Compound	Case	Theory	Remark	Activation energy relative to the separately adsorbed reactants [eV]
reaction Ru(C2H5)Cp(CO)2* + O* → Ru(C2H4)Cp(CO)2* + OH* on Ru(10-15)	-	RPBE//rev-vdW-DF2	-	2.21
the reaction N2H4* + Cl* → NH2NH* + HCl* on Mo(110) precovered with 5.3 Cl per nm²	1.12 nm² cell	optB88-vdW//rev-vdW-DF2	the same calculation in rev-vdW-DF2 missed its lab check on clean surfaces' barriers; the layer rearranges into a higher form than its reference, and a lower one may exist	1.36